Calculated properties

crystal & method & remark & segregation energy, E_seg, with respect to the most stable bulk site in Rh (negative for attraction) [eV] \\
\hline
F diffusion along the Σ11 (113)[1-10] symmetric tilt grain boundary in fcc Rh & r²SCAN & this method missed its lab check & -0.81 \\